Simulation summary

bare Cu(111), ordered monolayer of the phosphonic acid C10H6F17O3P (R-PO(OH)2 → RPO3H* + ½ H2, R = 1H,1H,2H,2H-perfluorodecyl), 3.04 molecules per nm², 1 per cell | rev-vdW-DF2 (remark: this kind of calculation missed its lab check; such tilts were far too large) | chain tilt angle from the surface normal: 39 deg
pristine α-Al$_2$O$_3$(0001), ordered monolayer of the amine C8H19N (R-NH2 → RNH2*, R = octyl), 2.56 molecules/nm², 1 per cell | rev-vdW-DF2 (remark: this kind of calculation missed its lab check; such tilts were far too large) | chain tilt angle from the surface normal: 63 deg
bare (110)-oriented molybdenum surface, ordered monolayer of the carboxylic acid C13H23F3O2 (R-COOH → RCOO* + ½ H2, R = 12,12,12-trifluorododecyl), 3.58 molecules/nm², 1 per cell | rev-vdW-DF2 (remark: this kind of calculation missed its lab check; such tilts were far too large; a carboxylate has bent over, and binds through its carbon too) | chain tilt angle from the surface normal: 51 deg